PBEsol on rescaled r2SCAN geometries predicts that a free-standing 1.78 nm thick (111) film of Ir (space group Fm-3m) (8 atomic layers, 300 K, current along [1-21]) (remark: not checked against measurements) has a ballistic conductance per width of 38.3 G₀/nm, a ballistic conductance per cross-sectional area of 1.68 ×10¹⁵ S/m², a ratio to the bulk's ballistic conductance per area of 0.828 and a ratio to the bulk's conductivity (at the same constant relaxation time) of 0.713.
RPBE on rescaled r2SCAN geometries predicts that a self-supporting film (orientation (110), thickness 0.63 nm) of AlRu (space group Pm-3m, no. 221) (slab of 3 atomic layers, ordered N adlayer (7.9 atoms/nm²) on the top surface, 300 K, transport along [001]) (remark: not checked against measurements) has a ballistic conductance per width (Fermi level shifted by -0.2 eV) of 8.72 G₀/nm, a ballistic conductance per width (Fermi level shifted by -0.1 eV) of 8.32 G₀/nm, a ballistic conductance per width (Fermi level shifted by +0.1 eV) of 4.87 G₀/nm and a ballistic conductance per width (Fermi level shifted by +0.2 eV) of 5.33 G₀/nm.